Relaxed structures from a DFT study of Hf at the coincidence interface of Mo(110) with N-terminated TiN(111)

They can include metastable forms and reference structures, such as a clean host or a free molecule. Learned potentials proposed many of the starting structures, and made any amorphous part.

A slab (HfMo82N52Ti39), relaxed in r2SCAN with the first 40 atoms held:
174
Lattice="7.2762 2.5725 0 -1.819 12.8626 0 0 0 32.88" pbc="T T F"
Ti 1.447 0.794 12.41
Ti 2.827 3.326 12.444
Ti 5.783 3.336 12.438
Ti 1.125 11.125 12.406
Ti 4.052 11.103 12.439
Ti 2.544 13.684 12.387
Ti 5.472 13.695 12.376
Ti -0.108 3.313 12.483
Ti 4.223 5.902 12.506
Ti -0.28 8.522 12.495
Ti 5.615 8.504 12.55
Ti 1.272 5.947 12.568
Ti 2.655 8.497 12.605
N 1.364 2.379 13.618
N 4.292 2.438 13.577
N 1.12 12.862 13.637
N 5.439 15.36 13.578
N 2.763 4.922 13.72
N 5.657 4.893 13.733
N -0.326 10.363 13.742
N 4.077 12.933 13.737
N -0.099 4.889 13.768
N 4.308 7.502 13.803
N 2.532 10.395 13.789
N 5.403 10.395 13.829
N 1.118 7.726 13.937
Mo 1.327 3.854 15.044
Mo 4.039 3.883 15.068
Mo 5.771 6.43 15.09
Mo 2.882 6.502 15.072
Mo 1.113 11.383 15.127
Mo 5.624 13.909 15.115
Mo 2.06 1.147 15.241
Mo 6.667 3.719 15.226
Mo -0.511 8.806 15.199
Mo 3.935 11.397 15.161
Mo 2.918 13.994 15.183
Mo 0.17 6.25 15.302
Mo 4.79 8.903 15.285
Mo 2.164 9.014 15.379
N 1.363 2.516 6.519
N 4.303 2.508 6.507
N 5.699 5.094 6.538
N -0.302 10.194 6.533
N 1.09 12.778 6.503
N 4.033 12.771 6.515
N 5.425 15.36 6.5
N -0.176 5.085 6.577
N 2.761 5.092 6.558
N 1.231 7.635 6.587
N 4.165 7.645 6.587
N 2.636 10.193 6.555
N 5.572 10.198 6.574
Ti -0.104 1.63 7.283
Ti 2.834 1.625 7.273
Ti 1.299 4.21 7.331
Ti 4.235 4.208 7.304
Ti -0.384 11.911 7.28
Ti 2.557 11.912 7.297
Ti 5.499 11.915 7.321
Ti 3.953 14.485 7.273
Ti -0.234 6.782 7.384
Ti 2.703 6.784 7.379
Ti 5.639 6.787 7.36
Ti 1.163 9.346 7.35
Ti 4.104 9.349 7.372
N 1.432 0.797 8.807
N 2.82 3.378 8.849
N 5.766 3.375 8.823
N 1.159 11.055 8.845
N 2.554 13.647 8.806
N 5.497 13.635 8.82
N -0.118 3.372 8.877
N 1.287 5.933 8.917
N 4.218 5.938 8.901
N -0.246 8.485 8.899
N 2.691 8.492 8.92
N 5.625 8.498 8.921
N 4.093 11.053 8.873
Ti 1.372 2.464 9.946
Ti 5.439 15.339 9.949
Ti 4.321 2.474 9.951
Ti 5.705 5.049 9.968
Ti 2.761 5.055 10.002
Ti -0.303 10.201 9.984
Ti 2.642 10.196 10.018
Ti 5.59 10.205 10.049
Ti 1.106 12.769 9.954
Ti 4.034 12.773 9.964
Ti -0.167 5.067 10.06
Ti 1.248 7.635 10.095
Ti 4.177 7.643 10.088
N -0.066 1.634 11.196
N 2.874 1.64 11.173
N 4.272 4.204 11.226
N -0.345 11.934 11.176
N 2.589 11.936 11.207
N 5.526 11.935 11.243
N 3.993 14.505 11.169
N 1.329 4.204 11.273
N -0.211 6.778 11.333
N 2.728 6.773 11.337
N 5.67 6.769 11.3
N 1.194 9.359 11.294
N 4.12 9.353 11.329
Mo 2.98 2.506 17.338
Mo 5.727 2.487 17.338
Mo 0.259 2.511 17.372
Mo 2.098 5.074 17.387
Mo 4.806 5.091 17.384
Mo 0.251 10.204 17.45
Mo -0.624 12.754 17.375
Mo 2.093 12.76 17.405
Mo 4.814 12.759 17.418
Mo -0.648 5.05 17.472
Mo 1.175 7.623 17.497
Mo 3.908 7.617 17.48
Mo 2.998 10.227 17.52
Mo 5.718 10.213 17.491
Mo 2.08 1.206 19.621
Mo 1.198 3.77 19.638
Mo 3.918 3.775 19.619
Mo 6.639 3.775 19.617
Mo 2.976 14.066 19.642
Mo 0.271 6.333 19.682
Mo 3.003 6.34 19.665
Mo 5.736 6.335 19.655
Mo -0.661 8.915 19.684
Mo 2.074 8.912 19.692
Mo 4.813 8.912 19.705
Mo -1.58 11.495 19.653
Mo 1.146 11.494 19.67
Mo 3.884 11.495 19.681
Mo 0.26 2.484 21.859
Mo 2.981 2.484 21.869
Mo 5.703 2.485 21.862
Mo 2.093 5.046 21.884
Mo -0.636 5.054 21.895
Mo 4.81 5.06 21.859
Mo 1.175 7.636 21.911
Mo 3.909 7.628 21.902
Mo 0.263 10.206 21.89
Mo 2.997 10.209 21.899
Mo 5.725 10.21 21.906
Mo -0.662 12.779 21.864
Mo 2.069 12.795 21.865
Mo 4.811 12.787 21.883
Mo 6.64 3.796 24.027
Mo 2.103 1.181 24.089
Mo 1.212 3.773 24.122
Mo 3.946 3.766 24.111
Mo 0.269 6.343 24.142
Mo 3.004 6.344 24.142
Mo 4.811 8.907 24.149
Mo -1.594 11.517 24.106
Mo 1.146 11.491 24.069
Mo 3.845 11.478 24.1
Mo 3.003 14.064 24.139
Mo 5.754 6.343 24.153
Mo -0.699 8.942 24.175
Mo 2.057 8.904 24.156
Mo 0.418 2.45 26.224
Mo 3.216 2.489 26.174
Mo 4.877 5.045 26.209
Mo 2.116 5.066 26.229
Mo 2.927 10.191 26.206
Mo 0.195 10.284 26.237
Mo 7.147 2.608 26.347
Mo -0.633 5.066 26.269
Mo 1.181 7.628 26.262
Mo 3.91 7.6 26.265
Mo 5.719 10.159 26.255
Mo 0.705 12.792 26.39
Hf 4.475 12.78 26.457

A slab (HfMo82N52Ti39), relaxed in r2SCAN with the first 40 atoms held:
174
Lattice="7.2762 2.5725 0 -1.819 12.8626 0 0 0 32.88" pbc="T T F"
Ti 1.447 0.794 12.41
Ti 2.827 3.326 12.444
Ti 5.783 3.336 12.438
Ti 1.125 11.125 12.406
Ti 4.052 11.103 12.439
Ti 2.544 13.684 12.387
Ti 5.472 13.695 12.376
Ti -0.108 3.313 12.483
Ti 4.223 5.902 12.506
Ti -0.28 8.522 12.495
Ti 5.615 8.504 12.55
Ti 1.272 5.947 12.568
Ti 2.655 8.497 12.605
N 1.364 2.379 13.618
N 4.292 2.438 13.577
N 1.12 12.862 13.637
N 5.439 15.36 13.578
N 2.763 4.922 13.72
N 5.657 4.893 13.733
N -0.326 10.363 13.742
N 4.077 12.933 13.737
N -0.099 4.889 13.768
N 4.308 7.502 13.803
N 2.532 10.395 13.789
N 5.403 10.395 13.829
N 1.118 7.726 13.937
Mo 1.327 3.854 15.044
Mo 4.039 3.883 15.068
Mo 5.771 6.43 15.09
Mo 2.882 6.502 15.072
Mo 1.113 11.383 15.127
Mo 5.624 13.909 15.115
Mo 2.06 1.147 15.241
Mo 6.667 3.719 15.226
Mo -0.511 8.806 15.199
Mo 3.935 11.397 15.161
Mo 2.918 13.994 15.183
Mo 0.17 6.25 15.302
Mo 4.79 8.903 15.285
Mo 2.164 9.014 15.379
N 1.363 2.516 6.519
N 4.303 2.508 6.507
N 5.698 5.094 6.538
N -0.303 10.194 6.533
N 1.09 12.778 6.503
N 4.032 12.771 6.515
N 5.425 15.36 6.5
N -0.176 5.085 6.577
N 2.76 5.092 6.558
N 1.231 7.635 6.587
N 4.164 7.645 6.587
N 2.636 10.193 6.555
N 5.572 10.198 6.574
Ti -0.105 1.63 7.282
Ti 2.834 1.625 7.273
Ti 1.299 4.21 7.331
Ti 4.235 4.208 7.304
Ti -0.384 11.911 7.28
Ti 2.557 11.912 7.297
Ti 5.498 11.915 7.321
Ti 3.952 14.485 7.273
Ti -0.235 6.782 7.384
Ti 2.702 6.784 7.379
Ti 5.639 6.787 7.359
Ti 1.163 9.346 7.35
Ti 4.104 9.35 7.372
N 1.431 0.797 8.807
N 2.82 3.378 8.849
N 5.766 3.375 8.823
N 1.159 11.055 8.845
N 2.554 13.647 8.806
N 5.497 13.635 8.82
N -0.118 3.372 8.877
N 1.287 5.933 8.917
N 4.218 5.938 8.901
N -0.246 8.485 8.899
N 2.691 8.492 8.92
N 5.624 8.498 8.921
N 4.093 11.053 8.873
Ti 1.372 2.464 9.945
Ti 5.439 15.339 9.949
Ti 4.321 2.474 9.951
Ti 5.705 5.048 9.968
Ti 2.761 5.056 10.002
Ti -0.303 10.201 9.984
Ti 2.642 10.196 10.017
Ti 5.59 10.205 10.049
Ti 1.106 12.769 9.954
Ti 4.034 12.773 9.965
Ti -0.167 5.067 10.06
Ti 1.248 7.635 10.095
Ti 4.176 7.643 10.088
N -0.066 1.633 11.196
N 2.874 1.641 11.173
N 4.273 4.204 11.227
N -0.345 11.934 11.176
N 2.589 11.936 11.207
N 5.526 11.936 11.243
N 3.993 14.505 11.169
N 1.328 4.203 11.272
N -0.211 6.778 11.333
N 2.728 6.773 11.337
N 5.67 6.769 11.3
N 1.194 9.359 11.295
N 4.12 9.353 11.33
Mo 2.981 2.503 17.34
Mo 5.728 2.486 17.343
Mo 0.26 2.509 17.371
Mo 2.1 5.071 17.384
Mo 4.809 5.084 17.387
Mo 0.251 10.207 17.45
Mo -0.624 12.754 17.383
Mo 2.094 12.762 17.411
Mo 4.814 12.761 17.419
Mo -0.645 5.044 17.466
Mo 1.175 7.622 17.491
Mo 3.908 7.616 17.48
Mo 2.996 10.231 17.521
Mo 5.718 10.213 17.488
Mo 2.077 1.205 19.63
Mo 1.2 3.76 19.641
Mo 3.917 3.768 19.622
Mo 6.635 3.764 19.629
Mo 0.273 6.332 19.672
Mo 3.005 6.334 19.656
Mo 5.737 6.329 19.651
Mo -0.663 8.919 19.681
Mo 2.076 8.918 19.69
Mo 4.815 8.91 19.689
Mo -1.579 11.493 19.656
Mo 1.148 11.502 19.673
Mo 3.884 11.498 19.677
Mo 2.975 14.066 19.652
Mo 0.256 2.485 21.855
Mo 2.996 2.466 21.909
Mo 5.709 2.48 21.89
Mo 2.078 5.044 21.872
Mo -0.644 5.051 21.879
Mo 4.808 5.05 21.855
Mo 1.182 7.62 21.885
Mo 3.906 7.621 21.886
Mo 0.264 10.205 21.878
Mo 2.994 10.2 21.879
Mo 5.732 10.204 21.889
Mo -0.656 12.781 21.865
Mo 2.079 12.795 21.892
Mo 4.795 12.799 21.919
Mo 6.618 3.775 24.039
Mo 1.175 11.484 24.05
Mo 2.012 1.197 24.118
Mo 1.158 3.784 24.096
Mo 3.875 3.81 24.118
Mo 0.265 6.337 24.129
Mo 2.995 6.338 24.125
Mo 5.73 6.336 24.137
Mo -0.635 8.892 24.104
Mo 2.073 8.912 24.145
Mo 4.809 8.906 24.13
Mo 3.921 11.444 24.128
Mo -1.49 11.497 24.138
Hf 2.991 14.061 24.474
Mo 4.875 5.005 26.192
Mo 3.903 7.62 26.246
Mo 2.922 10.24 26.197
Mo 0.295 2.445 26.261
Mo 2.889 2.647 26.265
Mo -0.66 5.045 26.255
Mo 2.08 5.066 26.273
Mo 1.19 7.624 26.254
Mo 0.218 10.222 26.265
Mo 5.72 10.177 26.275
Mo 4.903 12.586 26.281
Mo 0.556 12.754 26.428
Mo 5.394 15.352 26.434

A slab (HfMo83N52Ti39), relaxed in r2SCAN with the first 40 atoms held:
175
Lattice="7.2762 2.5725 0 -1.819 12.8626 0 0 0 32.88" pbc="T T F"
Ti 1.447 0.794 12.41
Ti 2.827 3.326 12.444
Ti 5.783 3.336 12.438
Ti 1.125 11.125 12.406
Ti 4.052 11.103 12.439
Ti 2.544 13.684 12.387
Ti 5.472 13.695 12.376
Ti -0.108 3.313 12.483
Ti 4.223 5.902 12.506
Ti -0.28 8.522 12.495
Ti 5.615 8.504 12.55
Ti 1.272 5.947 12.568
Ti 2.655 8.497 12.605
N 1.364 2.379 13.618
N 4.292 2.438 13.577
N 1.12 12.862 13.637
N 5.439 15.36 13.578
N 2.763 4.922 13.72
N 5.657 4.893 13.733
N -0.326 10.363 13.742
N 4.077 12.933 13.737
N -0.099 4.889 13.768
N 4.308 7.502 13.803
N 2.532 10.395 13.789
N 5.403 10.395 13.829
N 1.118 7.726 13.937
Mo 1.327 3.854 15.044
Mo 4.039 3.883 15.068
Mo 5.771 6.43 15.09
Mo 2.882 6.502 15.072
Mo 1.113 11.383 15.127
Mo 5.624 13.909 15.115
Mo 2.06 1.147 15.241
Mo 6.667 3.719 15.226
Mo -0.511 8.806 15.199
Mo 3.935 11.397 15.161
Mo 2.918 13.994 15.183
Mo 0.17 6.25 15.302
Mo 4.79 8.903 15.285
Mo 2.164 9.014 15.379
Hf -0.123 3.413 5.334
N 1.274 2.59 6.422
N 5.792 5.146 6.447
N 4.296 2.537 6.49
N -0.155 4.983 6.482
N -0.298 10.202 6.521
N 2.64 10.197 6.542
N 1.09 12.813 6.491
N 4.038 12.781 6.502
N 5.432 15.4 6.545
N 2.766 5.074 6.6
N 1.228 7.621 6.564
N 4.206 7.629 6.62
N 5.591 10.189 6.558
Ti 2.857 1.619 7.297
Ti 4.252 4.203 7.343
Ti -0.366 11.898 7.316
Ti 2.561 11.916 7.311
Ti 5.504 11.921 7.338
Ti 3.951 14.467 7.305
Ti -0.235 6.816 7.405
Ti 2.696 6.815 7.413
Ti 1.163 9.355 7.364
Ti 4.097 9.38 7.396
Ti -0.073 1.523 7.543
Ti 1.408 4.282 7.632
Ti 5.56 6.861 7.62
N 1.436 0.815 8.769
N 2.834 3.372 8.796
N 5.756 3.388 8.787
N -0.248 8.473 8.847
N 1.147 11.062 8.809
N 4.086 11.051 8.837
N 5.491 13.634 8.794
N 2.545 13.66 8.757
N -0.104 3.378 8.908
N 1.285 5.934 8.868
N 4.237 5.934 8.876
N 2.69 8.488 8.888
N 5.643 8.493 8.877
Ti 1.381 2.495 10.03
Ti 4.321 2.516 9.963
Ti -0.313 10.189 9.994
Ti 2.629 10.198 10.034
Ti 1.095 12.784 9.957
Ti 4.026 12.773 9.969
Ti 5.447 15.333 9.993
Ti -0.157 5.064 10.129
Ti 2.802 5.095 10.075
Ti 5.73 5.074 10.055
Ti 1.245 7.617 10.095
Ti 4.164 7.658 10.128
Ti 5.581 10.19 10.063
N -0.058 1.628 11.215
N 2.886 1.637 11.181
N 4.278 4.202 11.247
N -0.341 11.924 11.179
N 2.584 11.936 11.2
N 5.518 11.932 11.236
N 3.99 14.498 11.173
N 1.339 4.215 11.294
N -0.214 6.789 11.34
N 5.668 6.781 11.32
N 1.19 9.354 11.29
N 4.111 9.36 11.338
N 2.725 6.792 11.357
Mo 2.979 2.503 17.337
Mo 5.727 2.485 17.34
Mo 0.256 2.508 17.374
Mo 2.097 5.071 17.389
Mo 4.805 5.089 17.384
Mo -0.624 12.753 17.373
Mo 2.094 12.76 17.407
Mo 4.814 12.76 17.418
Mo -0.648 5.045 17.469
Mo 1.174 7.62 17.496
Mo 3.906 7.616 17.485
Mo 0.254 10.205 17.454
Mo 2.999 10.226 17.521
Mo 5.718 10.213 17.494
Mo 2.081 1.202 19.626
Mo 1.198 3.767 19.638
Mo 3.92 3.77 19.626
Mo 6.639 3.773 19.619
Mo 2.975 14.066 19.646
Mo 0.273 6.332 19.682
Mo 3.006 6.336 19.664
Mo 5.737 6.331 19.655
Mo -0.661 8.912 19.678
Mo 2.076 8.916 19.695
Mo 4.814 8.906 19.698
Mo -1.581 11.497 19.653
Mo 1.143 11.495 19.663
Mo 3.88 11.498 19.68
Mo 0.257 2.478 21.862
Mo 2.98 2.482 21.877
Mo 5.706 2.476 21.883
Mo -0.64 5.049 21.891
Mo 2.089 5.04 21.888
Mo 4.81 5.049 21.866
Mo 1.178 7.623 21.896
Mo 3.906 7.622 21.898
Mo 0.264 10.212 21.884
Mo 2.992 10.202 21.889
Mo 5.72 10.21 21.903
Mo -0.656 12.781 21.865
Mo 2.082 12.798 21.883
Mo 4.812 12.784 21.887
Mo 2.102 1.181 24.102
Mo 1.188 3.77 24.111
Mo 3.934 3.755 24.127
Mo 6.637 3.783 24.052
Mo 0.265 6.338 24.139
Mo 2.999 6.338 24.14
Mo -0.665 8.909 24.117
Mo 4.804 8.908 24.145
Mo -1.581 11.518 24.123
Mo 1.155 11.478 24.061
Mo 3.862 11.503 24.134
Mo 2.99 14.062 24.147
Mo 5.741 6.338 24.15
Mo 2.061 8.913 24.156
Mo 0.352 2.424 26.23
Mo 3.061 2.562 26.187
Mo 4.873 5.044 26.212
Mo 2.108 5.055 26.235
Mo 0.163 10.244 26.238
Mo 2.923 10.21 26.215
Mo 5.69 10.192 26.237
Mo 4.737 12.672 26.204
Mo -0.637 5.041 26.26
Mo 1.166 7.634 26.259
Mo 3.904 7.623 26.259
Mo 0.587 12.744 26.401
Mo 5.353 15.366 26.408

A slab (HfMo82N52Ti39), relaxed in r2SCAN with the first 40 atoms held:
174
Lattice="7.2762 2.5725 0 -1.819 12.8626 0 0 0 32.88" pbc="T T F"
Ti 1.447 0.794 12.41
Ti 2.827 3.326 12.444
Ti 5.783 3.336 12.438
Ti 1.125 11.125 12.406
Ti 4.052 11.103 12.439
Ti 2.544 13.684 12.387
Ti 5.472 13.695 12.376
Ti -0.108 3.313 12.483
Ti 4.223 5.902 12.506
Ti -0.28 8.522 12.495
Ti 5.615 8.504 12.55
Ti 1.272 5.947 12.568
Ti 2.655 8.497 12.605
N 1.364 2.379 13.618
N 4.292 2.438 13.577
N 1.12 12.862 13.637
N 5.439 15.36 13.578
N 2.763 4.922 13.72
N 5.657 4.893 13.733
N -0.326 10.363 13.742
N 4.077 12.933 13.737
N -0.099 4.889 13.768
N 4.308 7.502 13.803
N 2.532 10.395 13.789
N 5.403 10.395 13.829
N 1.118 7.726 13.937
Mo 1.327 3.854 15.044
Mo 4.039 3.883 15.068
Mo 5.771 6.43 15.09
Mo 2.882 6.502 15.072
Mo 1.113 11.383 15.127
Mo 5.624 13.909 15.115
Mo 2.06 1.147 15.241
Mo 6.667 3.719 15.226
Mo -0.511 8.806 15.199
Mo 3.935 11.397 15.161
Mo 2.918 13.994 15.183
Mo 0.17 6.25 15.302
Mo 4.79 8.903 15.285
Mo 2.164 9.014 15.379
N 1.363 2.516 6.519
N 4.303 2.508 6.506
N 5.698 5.094 6.538
N -0.303 10.194 6.532
N 1.09 12.778 6.502
N 4.032 12.771 6.514
N 5.425 15.36 6.5
N -0.176 5.085 6.577
N 2.76 5.092 6.558
N 1.231 7.635 6.587
N 4.165 7.645 6.587
N 2.636 10.193 6.555
N 5.572 10.198 6.574
Ti -0.105 1.63 7.283
Ti 2.834 1.625 7.273
Ti 1.299 4.21 7.331
Ti 4.235 4.208 7.304
Ti -0.384 11.911 7.28
Ti 2.557 11.912 7.297
Ti 5.498 11.915 7.321
Ti 3.952 14.485 7.273
Ti -0.235 6.781 7.385
Ti 2.702 6.784 7.379
Ti 5.639 6.787 7.359
Ti 1.163 9.346 7.35
Ti 4.104 9.349 7.372
N 1.431 0.797 8.807
N 2.82 3.378 8.849
N 5.766 3.375 8.823
N 1.158 11.055 8.845
N 2.554 13.647 8.806
N 5.497 13.635 8.82
N -0.118 3.372 8.877
N 1.287 5.933 8.917
N 4.218 5.938 8.901
N -0.246 8.485 8.899
N 2.691 8.491 8.92
N 5.625 8.498 8.921
N 4.093 11.053 8.874
Ti 1.373 2.464 9.946
Ti 5.439 15.339 9.949
Ti 4.321 2.474 9.951
Ti 5.705 5.049 9.968
Ti 2.761 5.055 10.002
Ti -0.303 10.201 9.984
Ti 2.642 10.196 10.018
Ti 5.59 10.205 10.05
Ti 1.106 12.769 9.954
Ti 4.034 12.773 9.964
Ti -0.167 5.067 10.06
Ti 1.248 7.634 10.095
Ti 4.177 7.643 10.088
N -0.066 1.634 11.197
N 2.874 1.64 11.173
N 4.272 4.204 11.227
N -0.345 11.934 11.176
N 2.589 11.936 11.207
N 5.525 11.936 11.242
N 3.993 14.505 11.169
N 1.329 4.204 11.273
N -0.211 6.778 11.333
N 2.729 6.773 11.337
N 5.67 6.769 11.3
N 1.194 9.359 11.295
N 4.12 9.353 11.33
Mo 2.983 2.51 17.341
Mo 5.731 2.49 17.342
Mo 0.261 2.512 17.376
Mo 2.102 5.076 17.383
Mo 4.81 5.093 17.38
Mo -0.622 12.756 17.379
Mo 2.092 12.764 17.407
Mo 4.813 12.764 17.42
Mo -0.644 5.049 17.472
Mo 1.18 7.628 17.496
Mo 3.911 7.62 17.479
Mo 0.25 10.21 17.451
Mo 2.997 10.233 17.518
Mo 5.72 10.217 17.488
Mo 2.085 1.208 19.625
Mo 1.201 3.767 19.644
Mo 3.927 3.775 19.623
Mo 6.644 3.779 19.619
Mo 5.741 6.338 19.649
Mo 0.277 6.339 19.674
Mo 3.011 6.34 19.663
Mo -0.66 8.928 19.678
Mo 2.074 8.927 19.689
Mo 4.816 8.921 19.697
Mo -1.576 11.503 19.66
Mo 1.15 11.507 19.671
Mo 3.883 11.505 19.669
Mo 2.979 14.072 19.651
Mo 0.27 2.485 21.867
Mo 2.992 2.491 21.882
Mo 5.715 2.492 21.894
Mo -0.631 5.057 21.876
Mo 2.097 5.055 21.869
Mo 4.828 5.051 21.879
Mo 1.183 7.638 21.887
Mo 3.912 7.633 21.876
Mo 0.271 10.229 21.9
Mo 2.996 10.225 21.897
Mo 5.723 10.222 21.888
Mo -0.653 12.793 21.878
Mo 2.083 12.798 21.884
Mo 4.811 12.801 21.899
Mo 2.117 1.21 24.098
Mo 1.172 3.777 24.107
Mo 3.909 3.796 24.11
Mo 0.278 6.346 24.115
Mo 3.005 6.35 24.117
Mo 5.724 6.359 24.112
Mo -0.643 8.917 24.116
Mo 2.099 8.924 24.117
Mo 4.821 8.927 24.112
Mo -1.555 11.492 24.127
Mo 1.16 11.513 24.144
Mo 3.869 11.521 24.135
Mo 2.99 14.069 24.144
Mo 6.654 3.757 24.156
Mo 5.7 2.53 26.226
Mo 0.266 2.551 26.25
Mo 2.992 2.597 26.201
Mo -0.63 5.08 26.237
Mo 4.842 5.1 26.248
Mo 1.166 7.61 26.234
Mo 3.882 7.663 26.247
Mo 0.257 10.082 26.207
Mo 3.011 10.158 26.226
Mo 5.667 10.193 26.229
Mo 4.87 12.847 26.211
Mo 2.134 5.055 26.253
Hf -0.532 12.769 26.473

A slab (HfMo82N52Ti39), relaxed in r2SCAN with the first 40 atoms held:
174
Lattice="7.2762 2.5725 0 -1.819 12.8626 0 0 0 32.88" pbc="T T F"
Ti 1.447 0.794 12.41
Ti 2.827 3.326 12.444
Ti 5.783 3.336 12.438
Ti 1.125 11.125 12.406
Ti 4.052 11.103 12.439
Ti 2.544 13.684 12.387
Ti 5.472 13.695 12.376
Ti -0.108 3.313 12.483
Ti 4.223 5.902 12.506
Ti -0.28 8.522 12.495
Ti 5.615 8.504 12.55
Ti 1.272 5.947 12.568
Ti 2.655 8.497 12.605
N 1.364 2.379 13.618
N 4.292 2.438 13.577
N 1.12 12.862 13.637
N 5.439 15.36 13.578
N 2.763 4.922 13.72
N 5.657 4.893 13.733
N -0.326 10.363 13.742
N 4.077 12.933 13.737
N -0.099 4.889 13.768
N 4.308 7.502 13.803
N 2.532 10.395 13.789
N 5.403 10.395 13.829
N 1.118 7.726 13.937
Mo 1.327 3.854 15.044
Mo 4.039 3.883 15.068
Mo 5.771 6.43 15.09
Mo 2.882 6.502 15.072
Mo 1.113 11.383 15.127
Mo 5.624 13.909 15.115
Mo 2.06 1.147 15.241
Mo 6.667 3.719 15.226
Mo -0.511 8.806 15.199
Mo 3.935 11.397 15.161
Mo 2.918 13.994 15.183
Mo 0.17 6.25 15.302
Mo 4.79 8.903 15.285
Mo 2.164 9.014 15.379
Hf 2.565 13.643 5.301
N 4.34 2.387 6.408
N 1.193 12.825 6.418
N 3.949 12.839 6.419
N 2.785 5.076 6.538
N 5.701 5.07 6.512
N -0.304 10.217 6.517
N 5.44 15.338 6.543
N 1.409 2.496 6.552
N -0.17 5.08 6.56
N 1.238 7.637 6.572
N 4.172 7.646 6.57
N 2.644 10.227 6.597
N 5.573 10.224 6.558
Ti -0.106 1.652 7.319
Ti 4.238 4.226 7.319
Ti -0.357 11.909 7.323
Ti 5.529 11.902 7.334
Ti 1.297 4.234 7.356
Ti -0.226 6.776 7.394
Ti 2.713 6.782 7.392
Ti 5.643 6.783 7.369
Ti 1.164 9.318 7.38
Ti 4.126 9.326 7.402
Ti 2.762 1.704 7.543
Ti 2.596 11.797 7.563
Ti 4.072 14.547 7.59
N 1.45 0.779 8.787
N -0.116 3.361 8.844
N 2.844 3.361 8.799
N 5.769 3.368 8.778
N 4.221 5.917 8.848
N -0.257 8.501 8.844
N 1.148 11.074 8.814
N 4.091 11.078 8.832
N 2.568 13.65 8.844
N 5.504 13.638 8.774
N 1.284 5.921 8.873
N 2.686 8.486 8.889
N 5.616 8.499 8.879
Ti 1.361 2.496 10
Ti 4.333 2.482 10.025
Ti 2.753 5.032 10.008
Ti 5.707 5.04 9.983
Ti -0.307 10.217 9.992
Ti -1.793 12.814 10.002
Ti 1.131 12.791 10.017
Ti 4.041 12.785 10.028
Ti -0.18 5.067 10.07
Ti 1.239 7.623 10.099
Ti 4.166 7.622 10.089
Ti 2.644 10.167 10.072
Ti 5.576 10.205 10.06
N -0.072 1.645 11.219
N 2.871 1.648 11.195
N 4.27 4.212 11.232
N -0.337 11.931 11.195
N 2.596 11.931 11.224
N 5.536 11.93 11.248
N 4.009 14.515 11.191
N 1.323 4.21 11.278
N -0.219 6.777 11.326
N 2.722 6.769 11.328
N 5.666 6.769 11.295
N 4.12 9.339 11.332
N 1.188 9.351 11.299
Mo 2.98 2.506 17.338
Mo 5.729 2.487 17.34
Mo 0.258 2.511 17.374
Mo 2.102 5.074 17.384
Mo 4.806 5.094 17.381
Mo -0.622 12.751 17.379
Mo 2.094 12.759 17.41
Mo 4.815 12.761 17.421
Mo -0.647 5.051 17.474
Mo 1.176 7.625 17.499
Mo 3.908 7.619 17.481
Mo 0.254 10.206 17.453
Mo 2.997 10.229 17.521
Mo 5.718 10.217 17.491
Mo 2.084 1.203 19.619
Mo 1.199 3.764 19.639
Mo 3.925 3.768 19.623
Mo 6.641 3.776 19.612
Mo -1.576 11.502 19.649
Mo 2.979 14.064 19.643
Mo 0.273 6.334 19.673
Mo 3.001 6.343 19.668
Mo 5.736 6.337 19.652
Mo -0.659 8.919 19.683
Mo 2.076 8.925 19.701
Mo 4.812 8.921 19.699
Mo 1.15 11.5 19.671
Mo 3.884 11.502 19.68
Mo 0.272 2.477 21.855
Mo 2.994 2.485 21.872
Mo 5.711 2.481 21.885
Mo -0.632 5.06 21.873
Mo 2.098 5.051 21.868
Mo 4.822 5.053 21.861
Mo 1.187 7.644 21.904
Mo 3.911 7.632 21.89
Mo 0.263 10.227 21.901
Mo 2.99 10.214 21.909
Mo 5.726 10.208 21.892
Mo -0.657 12.788 21.875
Mo 2.072 12.793 21.888
Mo 4.798 12.78 21.894
Mo 2.096 1.189 24.122
Mo 1.172 3.765 24.096
Mo 3.898 3.772 24.12
Mo 6.613 3.77 24.108
Mo 0.289 6.349 24.12
Mo 3.006 6.344 24.123
Mo 5.738 6.348 24.098
Mo -0.64 8.931 24.125
Mo 4.8 8.936 24.135
Mo -1.567 11.485 24.118
Mo 1.178 11.486 24.132
Mo 3.886 11.506 24.132
Mo 2.979 14.054 24.139
Mo 2.094 8.932 24.154
Mo 0.271 2.504 26.233
Mo 5.772 2.521 26.2
Mo 2.989 2.571 26.209
Mo -0.636 5.048 26.236
Mo 2.094 5.021 26.242
Mo 4.822 5.103 26.241
Mo 1.133 7.604 26.204
Mo 3.92 7.553 26.214
Mo 0.15 10.223 26.189
Mo 5.773 10.165 26.202
Mo -0.701 12.823 26.199
Mo 4.915 12.767 26.189
